First-principles data

- tetragonal YMn2Ga4(101) surface (I4/mmm, tetragonal), film thickness 12.1 Å: HSEsol theoretical energy band gap 0.0 eV
- tetragonal TaNbRu5Co (P4/mmm, tetragonal), point defect Pt_Co, site fraction 1/4: HISS density of electronic states g(E) within roughly 0.4 eV on either side of the Fermi level 0.759 states/eV per atom
- TiSi2 (P3212), Al substituting for Ti, 1 in 9: r2SCAN+SOC (remark: doubtful: the average over energy may be far from the value at the Fermi level itself, and can even change the other way) density of electronic states g(E) within roughly 0.4 eV on either side of the Fermi level 0.372 states/eV per atom
- RaSnF6 (R-3), neutral He interstitial, 24-atom cell, from the pure elements: PET-MAD-S 1.6 (machine-learned potential) formation enthalpy 1.0 eV
- hexagonal Ca5Ir3O12 (P-62m, hexagonal): r²SCAN elastic stiffness constant C33 376.6 GPa, elastic stiffness constant C44 62.83 GPa, Poisson's ratio (Voigt–Reuss–Hill average) 0.275, polycrystalline longitudinal sound velocity 5.941 km/s, vt (polycrystal) 3.312 km/s, Debye temperature (elastic) 477.7 K
- rhombohedral MnPt3Sb8(0001) surface (R-3, rhombohedral), film thickness 3.7 Å: PBEsol (remark: not the ground state) net magnetic moment μ 0.3 Bohr magnetons per atom
- trigonal SrGeV2O8 (P-3, trigonal), neutral point defect Vac_V, 36 atoms/cell: r²SCAN average outward breathing displacement of the defect's nearest neighbours -0.775 Å, maximum displacement of a host atom from its unrelaxed position 2.729 Å
- IrZn8, slab model of the (100) surface, film thickness ~8 Å, {110}-oriented with respect to the parent cubic axes, Ag in place of the outermost Zn: PBEsol average nearest-neighbor distance 2.598 Å, distance between the outermost atomic planes 6.963 Å, first-neighbor distance from a substitutional site to the film's host atoms 2.606 Å
- Mg4SeTe3 (R3m), Bi substituting for Se, 1 in 4: PBEsol+SOC (remark: doubtful: the moment doesn't fit the electron count, so bands are partly filled on this k-mesh) total spin magnetic moment of the cell 0.600 μB, maximum site-projected spin moment 0.156 μB, max. abs. orbital moment on a single atom 0.041 μB
- trigonal Ti15FeIn8N8 (P3m1, trigonal): rMS-RPBEl density of electronic states g(E) within roughly 0.4 eV on either side of the Fermi level 0.500 states/eV per atom, spin polarisation near the Fermi level -5.97 %, maximum site-projected spin moment 2.637 μB
- trigonal PbVAsO6(11-20) surface (P312, trigonal), film thickness 5.0 Å: HSE06 E_vac − E_VBM 8.7 eV
- NbNi2Sn (Fm-3m), (110) surface, 6.5 Å film: HSE12s density of electronic states g(E) within roughly 0.2 eV on either side of the Fermi level 0.703 states/eV per atom
- Ni4Ag3In3 (P-3m1): HSE06 density of electronic states g(E) within roughly 0.4 eV on either side of the Fermi level 0.386 states/eV per atom
- monoclinic Zn3Al2Zr3N8 (Cm, monoclinic), neutral point defect Zn_i, 32 atoms per supercell, pure elements as reference: r2SCAN+rVV10 formation enthalpy 2.9 eV
- triclinic MgGa2SeSTe2 (P1, triclinic): r²SCAN formation energy -0.8 eV/atom
- cubic Pd16Se7 (I-43m, cubic), point defect Mn_Pd (6-fold site), site fraction 1/32: r²SCAN unit-cell edge length a 9.261 Å, mean dopant–neighbour distance over the 6 closest atoms 2.666 Å, volume change per atom 0.135 %